First-principles data

Crystal & Symmetry & System & Functional & Closest separation of the Sc atom pair [Å] \\
\hline
Ti$_9$Sc$_2$Al$_{25}$ & C2 & far pair & r²SCAN & 4.844 \\
ScTi$_7$In$_2$C$_4$P$_2$ & Aem2 & far pair & r²SCAN & 5.685 \\
Ta15Sc2Nb13C15 & Cm & far pair & r²SCAN & 7.629 \\
ScTa$_5$Nb$_{10}$C$_8$ & Pm & close pair & r²SCAN & 3.125 \\
Rh$_4$ScSn$_7$ & Amm2 & far pair & r²SCAN & 5.695 \\